First-principles data

Crystal; Symmetry; Case; Method; Remark; Result
NTi; Fm-3m; free-standing [110] nanowire (d = 1.21 nm), Ti18N18 per period, 36 atoms in total; PBEsol on rescaled r²SCAN geometries; -; "largest local magnetic moment on any atom 0.53 μB; lowest site magnetic moment (largest moment taken as positive) -0.53 μB; net total of the atom-resolved magnetic moments (36-atom cell) 0.04 μB"
NTa; P-6m2; decohesion between adjacent (0001) planes, structure type: WC, bulk layer spacing at the cut: 1.44 Å, terminations of the two faces: Ta/N; DFT-r2SCAN; r2SCAN probably overstates the clean faces' magnetism; "maximum local magnetic moment at a rigid opening of 1.9 Å 0.30 μB; maximum local magnetic moment at a rigid opening of 2.6 Å 0.23 μB; largest magnetic moment on any atom after complete rigid separation 0.25 μB"
CoSi; P213; free-standing (100) nanofilm (thickness 1.31 nm), 24-atomic-layer slab, Co/Si termination on both sides, each cut 0.87 Å above the adjacent Co/Si layer; RPBE on rescaled r²SCAN geometries; functionals differ widely on its moments; "largest local magnetic moment on any atom 0.18 μB; lowest site magnetic moment (largest moment taken as positive) -0.18 μB; net total of the atom-resolved magnetic moments (24-atom cell) 0.00 μB"
Si; Fd-3m; cleavage fracture on a (100) plane decorated with Ge_Si substitutional defects, germanium sheet concentration 1.69/nm², equivalent to 1 in every 4 primitive planar cells, neutral supercell, split at an interlayer distance of 1.36 Å; DFT-r2SCAN; -; largest magnetic moment on any atom after complete rigid separation 0.10 μB
AlTi; P4/mmm; free-standing [110] nanowire (d = 0.47 nm), indices of the four-atom cell, 3 atoms per repeat, as Al2Ti; PBEsol on rescaled r²SCAN geometries; the relaxation wasn't fully converged; "largest local magnetic moment on any atom 1.17 μB; lowest site magnetic moment (largest moment taken as positive) 0.03 μB; net total of the atom-resolved magnetic moments (3-atom cell) 1.23 μB"
AlRh; Pm-3m; free-standing (110) nanofilm (thickness 0.63 nm), 3 atomic layers thick, top surface covered by an ordered nitrogen overlayer at 8 atoms nm⁻²; PBEsol on rescaled r²SCAN geometries; functionals differ widely on its moments; largest local magnetic moment on any atom 0.00 μB
NZr; Fm-3m; free-standing [111] nanowire (d = 0.62 nm), Zr10N10 per period, 20 atoms in total; DFT-r2SCAN; magnetic here, unlike the bulk, perhaps spuriously; "largest local magnetic moment on any atom 0.32 μB; lowest site magnetic moment (largest moment taken as positive) -0.11 μB; net total of the atom-resolved magnetic moments (20-atom cell) 0.66 μB"
Ti; P63/mmc; decohesion between adjacent (0001) planes, cleaved between atomic layers spaced 2.32 Å apart; DFT-r2SCAN; "in r2SCAN the structure is unstable, or nearly so, even before it's strained; r2SCAN probably overstates the clean faces' magnetism"; "maximum local magnetic moment at a rigid opening of 1.4 Å 0.41 μB; maximum local magnetic moment at a rigid opening of 1.9 Å 0.64 μB; maximum local magnetic moment at a rigid opening of 2.6 Å 0.73 μB; maximum local magnetic moment at a rigid opening of 3.6 Å 0.82 μB; largest magnetic moment on any atom after complete rigid separation 0.83 μB"
AlRu; Pm-3m; free-standing [111] nanowire (d = 0.81 nm), Al10Ru10 per period, 20 atoms in total; RPBE on rescaled r²SCAN geometries; functionals differ widely on its moments; "largest local magnetic moment on any atom 0.27 μB; lowest site magnetic moment (largest moment taken as positive) -0.27 μB; net total of the atom-resolved magnetic moments (20-atom cell) 0.01 μB"
MoP; P-6m2; free-standing [0001] nanowire (d = 1.56 nm), Mo21P21 per period, 42 atoms in total; DFT-r2SCAN; "magnetic here, unlike the bulk, perhaps spuriously; functionals differ widely on its moments; its moments gain little, and may vanish with more k-points"; "largest local magnetic moment on any atom 1.02 μB; lowest site magnetic moment (largest moment taken as positive) -0.17 μB; net total of the atom-resolved magnetic moments (42-atom cell) 1.75 μB"
Rh; Fm-3m; free-standing 0.81 nm diameter [110] nanowire, 10 atoms per repeat; DFT-r2SCAN; "magnetic here, unlike the bulk, perhaps spuriously; functionals differ widely on its moments; a lower magnetic state may have been missed"; "largest local magnetic moment on any atom 1.08 μB; lowest site magnetic moment (largest moment taken as positive) 0.76 μB; net total of the atom-resolved magnetic moments (10-atom cell) 8.98 μB"
AsTa; I41md; free-standing (001) nanofilm (thickness 0.59 nm), 4-atomic-layer slab, asymmetrically terminated, topmost layer Ta; RPBE on rescaled r²SCAN geometries; -; "largest local magnetic moment on any atom 0.27 μB; lowest site magnetic moment (largest moment taken as positive) -0.02 μB; net total of the atom-resolved magnetic moments (4-atom cell) 0.25 μB"